DFT results

At the GW (G0W0 from PBE) level, MgHgSeTe [No. 25] shows a calculated band gap of 1.0 eV.
According to r²SCAN+D3(BJ), Al2PAs [No. 156] has a calculated band gap of 2.1 eV.
According to MS2, a 2D sheet of vanadium(IV) selenide (VSe2) has a calculated band gap of 0.5 eV.
At the PBE level, BaSnF6 [R-3] shows a calculated band gap of 5.0 eV.
According to HSE06@PBE, Cd6ZnSeTe6 [Cm] has a calculated band gap of 1.3 eV.
According to HSE06@PBE, MgZn2Se3 [No. 156] has a calculated band gap of 2.6 eV.
At the r2SCAN level, aluminium nitride (AlN) (+1% axial strain in the [1-100] direction) shows a calculated band gap of 4.8 eV. Experimentally, unstrained AlN (wurtzite, P63mc) has a band gap of 6.2 eV (298 K).
According to HSE06@PBE, otavite (cadmium(II) carbonate) [No. 167] ((0001) plane strained biaxially by +4.5%, remaining dimensions unchanged) has a calculated band gap of 4.0 eV.